Computed values

Calculations on MgZnTeS (space group R3m) with DD-RSH-CAM with spin-orbit coupling yield a calculated excess of the least direct gap over the band gap by DD-RSH-CAM of 0.00 eV.
Calculations on As₂TeSe₂ (space group C2/m, No. 12) with hybrid DFT (HSE06) yield a calculated band gap of 1.0 eV. Measurements on As2TeSe2 (amorphous) find an optical gap of 1.01 eV (optical absorption edge).
With DFT (r2SCAN), we obtain for Sc₃GaO (space group Pm3̄m, No. 221) a resistivity at 300 K of a square wire 8 nm wide in r2SCAN, with any correction for spin-orbit coupling of 49.3 μΩ cm, a Drude lifetime of the electrons at 300 K in r2SCAN, with any correction for spin-orbit coupling of 11.3 fs, a phonon-limited resistivity at 77 K by Ziman's formula in r2SCAN, with any correction for spin-orbit coupling of 3.46 μΩ cm, a plasma energy in r2SCAN, with any correction for spin-orbit coupling of 3.64 eV, a rise of the phonon-limited resistivity with temperature at 300 K of 0.396 % per K and a ratio of the highest to the lowest resistivity by direction in r2SCAN, with any correction for spin-orbit coupling of 1.00.
With DFT (r2SCAN), we obtain for Co₂ZnSi (space group Fm3̄m, No. 225) an energy of formation of -0.2 eV per atom.
With r²SCAN+rVV10, we obtain for TiGeO₄ (space group Cmmm, No. 65) a density of 5.20 g/cm³, an energy above competing phases of 13 meV/atom and a cohesive energy of 6.02 eV/atom.
With hybrid DFT (HSE06), we obtain for Ag₃InGa₂Se₆ (space group I4̄, No. 82) a calculated least direct gap of 1.26 eV.
Calculations on LiCa₃Sb (space group Cmcm, No. 63) with DFT (r2SCAN) yield a lowest plasma frequency of any direction of 2.15 eV, a highest plasma frequency of any direction of 2.79 eV, a plasma frequency along a of 2.79 eV, a plasma frequency along b of 2.15 eV, a plasma frequency along c of 2.76 eV and a root-mean-square Fermi velocity of 3.60 10⁵ m/s.
With DFT (r2SCAN), we obtain for GdNiSb (space group F4̄3m, No. 216) a volume of 22 Å³ per atom.
Calculations on NiIrP (space group F4̄3m, No. 216) with the Boltzmann equation for a metal (on r²SCAN's electron-phonon coupling, with PBEsol's spin-orbit correction) yield a mean free path of electrons at 300 K in r2SCAN, with any correction for spin-orbit coupling of 12.7 nm, a phonon-limited resistivity at 300 K in r2SCAN, with any correction for spin-orbit coupling of 10.97 μΩ cm, a resistivity at 300 K of a square wire 8 nm wide in r2SCAN, with any correction for spin-orbit coupling of 27.5 μΩ cm, a Drude lifetime of the electrons at 300 K of 13.7 fs, a ratio of the highest to the lowest resistivity by direction in r2SCAN, with any correction for spin-orbit coupling of 1.00 and a phonon-limited resistivity at 300 K along the best direction in r2SCAN, with any correction for spin-orbit coupling of 10.97 μΩ cm.
Calculations on Cd3ZnO4 (space group Pmn21) with DFT (r2SCAN) yield a lattice thermal conductivity in its best direction at 300 K by the Boltzmann equation in r2SCAN of 8.20 W/(m K).
With DFT (r2SCAN), we obtain for wurtzite-derived Zn₂PN₃ a lattice thermal conductivity in its best direction at 300 K by the Boltzmann equation in r2SCAN of 33.59 W/(m K).
Calculations on B19 MoRh with isotropic Eliashberg theory in r²SCAN yield a superconducting temperature by isotropic Eliashberg theory of 3.8 K. Measurements on MoRh (phase not stated) find a superconducting temperature of 1.97 K.
With r²SCAN+U, we obtain for V12O29 (space group Pm) (remark: the magnetic order is undecided) a largest atomic moment of 0.98 μB, a magnetisation of 0.04 T, a size of the spin polarisation at Fermi level of 99 % and a lead of parallel spins over the best other order of 0.0 meV per magnetic atom.
Calculations on Ca2PtO4 (space group Pbam) with hybrid DFT (HSE06) yield a net moment of 0.0 μB per atom.
Calculations on a (100) slab of Mg₆TiO₈ (space group Fm3̄m, No. 225) with DFT (r2SCAN) yield a surface energy of 1.1 J/m².
With HSEsol, we obtain for CuAu-I ordered InGaAs2 (space group P-4m2) a volume of 25 Å³ per atom.
Calculations on CdInPSe (space group R3m, No. 160) with r²SCAN+rVV10 yield a net moment of 0.0 μB per atom.
With DFT (r2SCAN), we obtain for V₈Rh (space group R3̄, No. 148) a net moment of 0.0 μB per atom.
With DFT (r2SCAN), we obtain for a (110) slab of Cs₂K₂Cd₃O₅ (space group P1̄, No. 2) a surface energy of 0.4 J/m².
Calculations on NaCu₄O(PO₄)₂Cl (space group P2₁/c, No. 14) with r²SCAN+U yield a volume of 12 Å³ per atom.
Calculations on Al₂SiTe (space group I4̄2d, No. 122) with hybrid DFT (HSE06) yield a calculated least direct gap of 1.59 eV, a calculated band gap with spin-orbit coupling of 1.47 eV, a density of 3.30 g/cm³ and an energy above competing phases of 36 meV/atom.
With r²SCAN's bands fitted to HSE06's (with spin-orbit coupling), we obtain for Th₂Se₅ (space group Pbcn, No. 60) a band gap of the bands used, in HSE06 with spin-orbit coupling of 1.30 eV.
Calculations on RhAs₂ (space group P2₁/c, No. 14) (temperature: 300) with hybrid DFT (HSE06) yield a lattice thermal conductivity in its best direction at 300 K by the Boltzmann equation in HSE06 of 35.96 W/(m K), a mean lattice thermal conductivity with one isotope of each element at 300 K by the Boltzmann equation in HSE06 of 33.42 W/(m K), a share of the heat-carrying phonons' scattering that is by four-phonon collisions at 300 K by the Boltzmann equation in HSE06 of 3.8 %, a free path beyond which half of the heat is carried at 300 K by the Boltzmann equation in HSE06 of 103.6 nm, a lattice thermal conductivity along a at 300 K by the Boltzmann equation in HSE06 of 31.98 W/(m K) and a lattice thermal conductivity along b at 300 K by the Boltzmann equation in HSE06 of 35.96 W/(m K).
With hybrid DFT (HSE06), we obtain for Al₃BN₄ (space group Cm, No. 8) a calculated band gap of 5.3 eV.